Calculated properties

We ran r2SCAN+rVV10//rev-vdW-DF2 on the process that consumes Ni(CO)4(g) and 2 SiH3Cl(g) to deposit NiSi(s) and evolve SiH2Cl2(g), 4 CO(g) and 2 H2(g) (remark: this method missed its lab check, putting depositions too far uphill) and found that its electronic energy change of the reaction, ΔE is 1.73 eV, its free energy change of the reaction at 200 °C, 1 bar of each gas is -0.90 eV, its free energy change of the reaction at 300 °C, 1 bar of each gas is -1.39 eV and its free energy change of the reaction at 400 °C, 1 bar of each gas is -1.89 eV. When one Ar atom in x = 1.5 composition of a-SiOₓ modeled by Si44O66 (at one cell's bottleneck, in a ring of 7 Si and 5 O atoms, centred 1.96 Å from the nearest atom of the undisturbed glass, closest contact Ar to O 2.54 Å, at the transition state) is calculated with r2SCAN+rVV10 (remark: the glass is a bond-switching model), the highest harmonic normal-mode frequency of the gas species with the glass network fixed is 280 cm-1 and the 2nd highest harmonic frequency of the guest (host atoms fixed) is 170 cm-1. We ran r2SCAN+rVV10 on a surface Mo atom (bonded to 10 Mo, and to Mo of the adsorbate; 0.1 Å above the adsorbate-free surface's top heavy atom) beside intact adsorbed Mo(C6H6)2 on bare Mo(110) (coverage 0.89 per nm²) (remark: partly dissociated, with a bond stretched by over 18%) and found that its minimum bond distance r_min(Mo–Mo) is 2.63 Å, its longest Mo-Mo bond distance is 3.40 Å and its Mo–Mo bond length to the adsorbate is 2.53 Å. We ran HSE06 on r2SCAN geometries on an In atom (bonded to 5 O; to 4 O without the defect; 2.68 Å from the defect) at interstitial H (charge -1; as a hydroxyl; nearest metals Zn at 2.3 Å, Zn at 2.6 Å, In at 2.7 Å, In at 2.7 Å and In at 3.0 Å) in amorphous ternary oxide containing indium and zinc in a mole ratio of 5 to 1 (remark: such values missed their lab check, which had only other elements; a learned potential made the glass; it may ionize in a larger cell; metals trap two of the electrons, and in HSE06 such forms are almost never as stable as charge +1; includes a lasting rearrangement of the glass) and found that its quadrupole coupling constant C_Q of ¹¹⁵In is 368 MHz. When substitutional C on the Ge site at the 90° Shockley partial dislocation in cubic Ge (No. 227) (Burgers vector 1/6⟨112⟩, line along ⟨110⟩, glide plane (111), core structure: glide set, with the single-period reconstruction, one defect per 16.1 Å of line) is calculated with dielectric-dependent r2SCAN hybrid on r2SCAN geometries (remark: the same calculation in r2SCAN missed its lab check in Si; an electronic state is unsure), the segregation energy to the dislocation for charge state 0, sign chosen so that positive means attraction is 0.84 eV. We ran DD-PBE0 on HSE06 geometries on the Ta–vacancy complex (Ta_{Hf}–Vac_{O}) in HfZrO4 (No. 7) (polar orthorhombic phase, Hf and Zr in alternate (001) planes, charge -2, spin 1/2, on the O site with 1 Hf and 2 Zr at a mean 2.11 Å, about C1 symmetry, nucleus: Zr with 6 O at 2.16 to 2.46 Å and 1 Ta at 2.83 Å, 2.83 Å from the atom with the most spin) and found that its spin density integrated over the atom's Voronoi cell is 0.081 electrons. We ran PBEsol on HSE06 geometries on Ta on Hf's site next to Y on Hf's site in monoclinic HfO2 (P21/c) (charge +1, spin 1/2, about C1 symmetry, nucleus: Ta with 7 O at 1.90 to 2.20 Å, part of the defect, 3.71 Å from the atom with the most spin) (remark: transition-metal guests' couplings missed their lab check; the PAW potential made test molecules' isotropic parts too large; the isotropic part lacks core polarization) and found that its isotropic hyperfine coupling constant of ¹⁸¹Ta is -4.56 MHz. We ran rev-vdW-DF2 on the SiH3N(C(CH3)(NCH(CH3)2))(CH(CH3)2)/Cu(111) adsorption system (remark: this method missed its lab check; a lower, chelated state may have been missed) and found that its surface binding energy of the adsorbate, Eb (negative if bound) is -0.90 eV and its ΔE_form (ref. CH4(g), NH3(g), SiH4(g), H2(g)) is 5.58 eV. We ran harmonic transition-state theory on RPBE//rev-vdW-DF2 on *SiIOH → *OH + *SiI on the Si-terminated (112) facet of tetragonal-phase MoSi2 (remark: the surface itself rearranges) and found that its base-10 logarithm of the per-site reverse rate constant in s⁻¹ at 300 °C and unit coverages is 5.6. We ran LAK on r2SCAN geometries on an In atom (bonded to 6 O; 3.33 Å from the defect) at an O vacancy holding two H (charge 0; as two H on metals; the missing O was bonded to 3 In and 1 Zn; nearest metals Zn at 1.9 Å, In at 2.1 Å, In at 2.2 Å, In at 2.8 Å and In at 3.0 Å) in amorphous ternary oxide containing indium and zinc in a mole ratio of 1 to 1 (remark: such values missed their lab check, which had only other elements; a learned potential made the glass) and found that its quadrupole coupling constant C_Q of ¹¹⁵In is 234 MHz. We ran rev-vdW-DF2 on adsorbed Al(C2H5)3 on the Al/Sc-terminated (111) surface of Al3Sc at a cyclopentadienyl precoverage of 2.5 nm⁻² (2.03 nm² of surface per periodic cell) (remark: the surface itself rearranges) and found that its net QTAIM charge on the adsorbate is -0.40 e, its adsorption-induced work function change is 0.15 eV and its highest harmonic vibrational frequency of the adsorbate is 3016 cm-1. When the reaction CH3C(CH)NC(CH2)NC(CH2)CH3* → CH3C(CH)NC(CH2)NC(CH2)CH2* + H* on Al/Cu-terminated η2-CuAl(001) (axes b < c < a) is calculated with rev-vdW-DF2, the C–H distance in the transition state, breaking bond is 1.95 Å, the magnitude of the imaginary frequency at the transition state in the rigid-slab approximation is 244 cm-1, the transition-state net Bader charge of the adsorbate is -2.66 e and the ZPE(TS) − ZPE(reactant state) is -0.17 eV. We ran r2SCAN+rVV10 on a short-circuited LaNiO3(001)/wurtzite GaN(0001)/LaNiO3(001) capacitor with LaO-terminated electrodes (8 cation planes thick, cubic perovskite LaNiO3 strained to fit the film, single domain, planes counted from the interface that the polarization points away from) (remark: not checked against measurements; an electrode reconstructed; an interface reacted) and found that its PDOS of cation plane 1 at the Fermi level is 0.044 per eV per cation, its PDOS of cation plane 2 at the Fermi level is 0.0028 per eV per cation, its PDOS of cation plane 3 at the Fermi level is 0.00047 per eV per cation, its PDOS of cation plane 4 at the Fermi level is 0.00027 per eV per cation, its PDOS of cation plane 5 at the Fermi level is 0.00096 per eV per cation and its PDOS of cation plane 6 at the Fermi level is 0.0044 per eV per cation. We ran HSE on chlorine interstitial defect in amorphous In-Ga-Zn oxide of metal composition In:Ga:Zn = 4:1:1 (at a site where it sits at charge -1 as a chloride ion, Cl bonded to Zn at 2.33 Å, Zn at 2.52 Å and In at 2.64 Å, EF at the CBM, referenced to ½Cl2) (remark: a learned potential made the glass; not checked against measurements; one site in one model; includes a lasting rearrangement of the glass) and found that its E_form, charge state -1 is -0.99 eV. We ran HSE06 ΔSCF on r2SCAN geometries on an O atom (of a hydroxyl; neighbours Ga at 1.90 Å (which has 3 O), Zn at 1.95 Å (4 O); H at 0.988 Å; 0.99 Å from the defect) at interstitial H (charge -1; as a hydroxyl; nearest metals Ga at 2.3 Å, Zn at 2.5 Å, Ga at 2.7 Å, Zn at 2.8 Å and Ga at 2.9 Å) in amorphous ternary oxide containing gallium and zinc in a mole ratio of 2 to 1 (remark: a learned potential made the glass; metals trap two of the electrons; without the cell's charged background, about 0.2 eV higher per unit of positive charge) and found that its O 1s chemical shift in binding energy, referenced to the average of all O sites in the defect-free film is 0.49 eV. We ran HSE06 on r2SCAN geometries on an O atom (neighbours In at 2.08 Å (which has 4 O), In at 2.21 Å (5 O), In at 2.32 Å (6 O), In at 2.34 Å (4 O); 3.19 Å from the defect) at an O vacancy holding one H (charge 0; as H on metal; the missing O was bonded to 1 In and 3 Zn; nearest metals Zn at 2.0 Å, Zn at 2.0 Å, In at 2.2 Å, Zn at 2.8 Å and In at 3.0 Å) in a-In–Ga–Zn–O with cation ratio In:Ga:Zn = 3:1:1 (remark: a learned potential made the glass; it may ionize in a larger cell; this form is never the stable one in HSE06) and found that its atomic s spin population ρs in the PAW sphere is 0.015 electrons and its l = 1 projected spin population in the atom's PAW augmentation sphere is 0.104 electrons.